{"formula": "amorphous InGaZnO4 of low density (4.75 g/cm³)", "case": "Zn atom (neighbours O at 1.78, 1.79 and 2.34 Å; nearest metal In at 2.96 Å; 2.69 Å from the defect) at an O vacancy (charge +1; the missing O was bonded to 2 In and 1 Zn; nearest metals In at 2.0 Å, In at 2.5 Å, Zn at 2.7 Å, Ga at 3.3 Å and In at 3.6 Å)", "xc": "LAK on r2SCAN geometries", "remark": "a learned potential made the glass; this form is never the stable one in HSE06", "site-projected s spin magnetisation (PAW sphere) [electrons]": -0.009, "p-orbital spin population in the atom's PAW sphere [electrons]": 0.007, "l = 2 spin population in the atom's PAW augmentation sphere [electrons]": 0.028}